We ran ωB97M-V//r2SCAN+rVV10 on the reaction N-H* + N-Ta(NH2)4* → (N)2Ta(NH2)3* + NH3 (condensation; following N-H* + TaCl5 → N-TaCl4* + HCl and then N-TaCl4* + NH3 → N-TaCl3(NH2)* + HCl and then N-TaCl3(NH2)* + NH3 → N-TaCl2(NH2)2* + HCl and then N-TaCl2(NH2)2* + NH3 → N-TaCl(NH2)3* + HCl and then N-TaCl(NH2)3* + NH3 → N-Ta(NH2)4* + HCl; the grafted Ta is bonded to one N of the surface) on AlN(10-10) passivated with NH2 on Al and H on N, one on each top-layer atom (slab model with a 0.93 nm² lateral cell) (remark: not checked against measurements; a surface group had already gained or lost an atom, unlike in the equation; the starting fragment isn't quite the equation's) and found that its activation barrier relative to an intermediate is 0.66 eV and its ΔE‡_rev (referenced to an intermediate) is 0.54 eV.
We ran TASK on r2SCAN geometries on β-Ga2O3 (C2/m) with Ti on 1.67% of the Ga sites (6.3×10²⁰ cm⁻³) (periodic array of neutral dopants, site beside 6 O, at the undoped r2SCAN lattice, no spin-orbit coupling) (remark: not checked against measurements) and found that its mean energy of the lowest Ti d minority-channel level in the conduction band above the VB edge is 6.04 eV, its bottom of the lowest minority-spin Ti d level in the conduction band, above the valence band edge is 5.93 eV, its E_top − E_VBM of the lowest minority-spin Ti d resonance in the conduction band is 6.21 eV, its occupancy of the lowest Ti d level in the conduction band, minority spin is 0.0 % and its percentage of the lowest minority-spin Ti d level in the conduction band residing on Ti is 75 %.
We ran HSE on nickel at an interstitial site in tetragonal BaTiO3 (using elemental reference phases for the atomic chemical potentials) (remark: the perfect host is probably unstable at 0 K; a lower state may be missing; a hybrid suits this metal reservoir poorly; not checked against measurements) and found that its formation energy with the Fermi level at midgap is 0.42 eV.
When an O atom (bonded to 3 In at 2.13 to 2.17 Å) in amorphous In-Zn oxide (In:Zn = 2:1) (defect-free, quenched sample 5) is calculated with LAK on r2SCAN geometries (remark: such values missed their lab check; a learned potential made the glass), the ¹⁷O NMR quadrupolar coupling parameter C_Q is 4.16 MHz.